NaMoO2 (space group R-3m) by TPSS (remark: doubtful: it includes the strain energy of another functional's geometry) => energy of formation -1.69 eV per atom
CrFeCoZn (space group F4̄3m) by DFT (LDA) (remark: doubtful: the cells may be in different spin or electronic states, so their differences needn't come from the stated change) => volume 11.0 Å³ per atom
BeBrCl (space group Ima2), uniaxial [001] strain of -1% by r2SCAN+D3(BJ) => lattice constant a 5.362 Å, lattice constant b 5.438 Å, lattice constant c 9.933 Å, density 2.852 g/cm³, mean distance to the nearest neighbour 2.080 Å, shortest distance from Cl to its first shell of neighbours 2.025 Å
Cr₃V₂N₅ (space group R3̄m), P = 15 GPa by MS2 (remark: doubtful) => calculated band gap 0.00 eV
TaNb₄P₅ (space group C2/m) by DFT (r2SCAN) => density of states within about 0.2 eV of the Fermi level 0.605 states/eV per atom
In₂Al₂AsSb₃ (space group Imm2), P = 0.5 GPa by r2SCAN+SOC => density of states within about 0.2 eV of the Fermi level 0.426 states/eV per atom
ZnTe (space group P6₃mc) by DFT-PBEsol => lattice constant a 4.275 Å, lattice constant c 14.02 Å, density 5.778 g/cm³, mean distance to the nearest neighbour 2.619 Å, shortest distance from Zn to its first shell of neighbours 2.617 Å, longest distance from Zn to its first shell of neighbours 2.629 Å [experimental value: ZnTe (zincblende, F-43m): density = 5.636 g/cm³]
IrPdSi2 (space group Pmm2) by DFT-PBE => density 10.46 g/cm³, mean distance to the nearest neighbour 2.463 Å, lattice constant a 3.000 Å, lattice constant b 3.659 Å, lattice constant c 15.40 Å, mean distance from the Pd site to its 12 nearest neighbours 2.755 Å